DFT results

Task: estimate the DFT-HSE06 result for YSc2S2 (R-3m).
Answer: sizes of the largest moments within atomic spheres (Sc) 0.15 μB

Task: estimate the DFT-HSE06 result for Fe(HF2)F2 (C2/c).
Answer: sizes of the largest moments within atomic spheres (Fe) 4.12 μB

Task: estimate the DFT-HSE06 result for Si64Se (P-43m).
Answer: sizes of the largest moments within atomic spheres (Se) 0.42 μB

Q: What does DFT-HSE06 give for Ag7MgF12 (R-3)?
A: The sizes of the largest moments within atomic spheres (Ag) is 0.31 μB and the sizes of the largest moments within atomic spheres (F) is 0.14 μB.

Task: estimate the DFT-HSE06 result for NaTlV2Cl8 (R-3).
Answer: sizes of the largest moments within atomic spheres (V) 1.66 μB

Q: What does DFT-HSE06 give for Sr4NiRu3O12 (Im-3m)?
A: The sizes of the largest moments within atomic spheres (Ni) is 1.75 μB, the sizes of the largest moments within atomic spheres (Ru) is 1.51 μB and the sizes of the largest moments within atomic spheres (O) is 0.24 μB.

Q: What does DFT-HSE06 give for Eu2ZnNiO6 (P21/c)?
A: The sizes of the largest moments within atomic spheres (Eu) is 5.90 μB.

Q: What does DFT-HSE06 give for LaCe2AcN4 (P2/m)?
A: The sizes of the largest moments within atomic spheres (Ce) is 0.87 μB.